Q: What does r2SCAN with semicore states give for a Ga atom (bonded to 4 O at 1.80 to 1.88 Å) (the lower in coupling of 2 such) in amorphous gallium-zinc oxide (1:2 Ga:Zn) (pristine, quenched model 3) (remark: such values missed their lab check; a learned potential made the glass)?
A: The C_Q(⁷¹Ga) is -13.9 MHz.

Task: estimate the LAK on r2SCAN geometries result for a Ga atom (bonded to 5 O; to 6 O without the defect; 2.48 Å from the defect) at an O vacancy (charge 0; the missing O was bonded to 3 Ga; nearest metals Ga at 1.5 Å, Ga at 1.7 Å, Ga at 2.5 Å, Ga at 3.3 Å and Ga at 3.5 Å) in a-InGaZnO (In:Ga:Zn = 1:4:1) (remark: such values missed their lab check; a learned potential made the glass).
Answer: C_Q(⁷¹Ga) 19.6 MHz

Task: estimate the DFT (r2SCAN) result for a Ga atom (bonded to 4 O; 3.98 Å from the defect) at an O vacancy (charge 0; the missing O was bonded to 3 Ga; nearest metals Ga at 1.2 Å, Ga at 1.7 Å, Ga at 2.6 Å, Ga at 3.1 Å and Ga at 3.1 Å) in amorphous Ga-Zn oxide (Ga:Zn = 5:1) (remark: such values missed their lab check; a learned potential made the glass; includes a lasting rearrangement of the glass).
Answer: C_Q(⁷¹Ga) 8.3 MHz and EFG tensor asymmetry 0.61

Task: estimate the DFT (r2SCAN) result for a Ga atom (bonded to 6 O; 3.82 Å from the defect) at an O vacancy holding two H (charge +2; as one H on metal and a hydroxyl; the missing O was bonded to 3 Ga; nearest metals Ga at 1.8 Å, Ga at 1.8 Å, Ga at 2.3 Å, Ga at 2.9 Å and Ga at 3.3 Å) in Ga₂O₃ with an amorphous structure (remark: such values missed their lab check; a learned potential made the glass; the sign means little, as η is near 1).
Answer: C_Q(⁷¹Ga) -12.7 MHz and EFG tensor asymmetry 0.96

Q: What does HSE06 on r2SCAN geometries give for a Ga atom (bonded to 5 O; 3.71 Å from the defect) at an O vacancy holding one H (charge +1; as H on metal; the missing O was bonded to 2 In and 2 Ga; nearest metals Ga at 2.0 Å, In at 2.0 Å, In at 2.2 Å, Ga at 2.5 Å and Ga at 3.7 Å) in amorphous In-Ga oxide (In:Ga = 2:1) (remark: such values missed their lab check; a learned potential made the glass)?
A: The C_Q(⁷¹Ga) is 12.0 MHz.

Task: estimate the r2SCAN with semicore states result for a Ga atom (bonded to 4 O at 1.85 to 1.89 Å) in amorphous indium-gallium oxide (1:5 In:Ga) (pristine, quenched model 6) (remark: such values missed their lab check; a learned potential made the glass).
Answer: C_Q(⁷¹Ga) 26.3 MHz

Q: What does HSE06 on r2SCAN geometries give for a Ga atom (bonded to 4 O; 2.34 Å from the defect) at interstitial H (charge +1; as a hydroxyl; nearest metals Ga at 2.3 Å, Zn at 2.6 Å, Zn at 2.6 Å, Ga at 3.1 Å and Zn at 3.1 Å) in amorphous gallium-zinc oxide (2:1 Ga:Zn) (remark: such values missed their lab check; a learned potential made the glass)?
A: The C_Q(⁷¹Ga) is -16.9 MHz.

Task: estimate the DFT (r2SCAN) result for a Ga atom (bonded to 4 O; 3.73 Å from the defect) at an O vacancy (charge 0; the missing O was bonded to 1 In and 2 Ga; nearest metals Ga at 1.7 Å, Ga at 1.8 Å, In at 2.6 Å, In at 3.2 Å and Zn at 3.5 Å) in amorphous In-Ga-Zn oxide (In:Ga:Zn = 2:3:1) (remark: such values missed their lab check; a learned potential made the glass).
Answer: C_Q(⁷¹Ga) 16.0 MHz and EFG tensor asymmetry 0.50

Task: estimate the LAK on r2SCAN geometries result for a Ga atom (bonded to 5 O; 2.98 Å from the defect) at interstitial H (charge +1; as a hydroxyl; nearest metals Ga at 2.4 Å, Ga at 2.5 Å, In at 2.5 Å, Ga at 2.6 Å and In at 2.8 Å) in amorphous indium-gallium oxide (1:2 In:Ga) (remark: such values missed their lab check; a learned potential made the glass).
Answer: C_Q(⁷¹Ga) 25.6 MHz

Q: What does DFT (r2SCAN) give for a Ga atom (neighbours O at 1.93, 1.94, 1.95 and 2.14 Å; H at 1.59 Å; nearest metal Zn at 2.88 Å; 1.59 Å from the defect) at an O vacancy holding one H (charge -1; as H on metal; the missing O was bonded to 1 In, 1 Ga and 1 Zn; nearest metals In at 1.6 Å, Zn at 1.9 Å, Ga at 2.1 Å, Ga at 3.1 Å and Ga at 3.3 Å) in a-InGaZnO (In:Ga:Zn = 1:2:1) (remark: such values missed their lab check; a learned potential made the glass; it may ionize in a larger cell; metals trap two of the electrons, and in HSE06 such forms are almost never as stable as charge +1; includes a lasting rearrangement of the glass)?
A: The C_Q(⁷¹Ga) is -11.9 MHz and the EFG tensor asymmetry is 0.71.

Task: estimate the DFT (r2SCAN) result for a Ga atom (bonded to 4 O; 2.77 Å from the defect) at interstitial H (charge -1; as a hydroxyl; nearest metals In at 2.6 Å, Zn at 2.6 Å, In at 2.7 Å, Ga at 2.8 Å and Ga at 3.0 Å) in a-InGaZnO (In:Ga:Zn = 3:2:1) (remark: such values missed their lab check; a learned potential made the glass; it may ionize in a larger cell; metals trap two of the electrons, and in HSE06 such forms are almost never as stable as charge +1).
Answer: C_Q(⁷¹Ga) -17.4 MHz and EFG tensor asymmetry 0.47

Task: estimate the DFT (r2SCAN) result for a Ga atom (bonded to 4 O; 3.78 Å from the defect) at an O vacancy with one H 2.2 Å away (charge -1; as H on metal; the missing O was bonded to 2 Ga and 2 Zn; the metals nearest to the vacant site are Ga at 1.4 Å, Ga at 1.6 Å, Zn at 2.1 Å, Zn at 2.6 Å and Zn at 2.7 Å) in amorphous gallium-zinc oxide (1:1 Ga:Zn) (remark: such values missed their lab check; a learned potential made the glass; metals trap two of the electrons).
Answer: C_Q(⁷¹Ga) 13.6 MHz and EFG tensor asymmetry 0.64

Task: estimate the LAK on r2SCAN geometries result for a Ga atom (bonded to 5 O at 1.88 to 2.05 Å) in amorphous indium-gallium oxide (3:1 In:Ga) (pristine, quenched model 6) (remark: such values missed their lab check; a learned potential made the glass; the sign means little, as η is near 1).
Answer: C_Q(⁷¹Ga) -19.9 MHz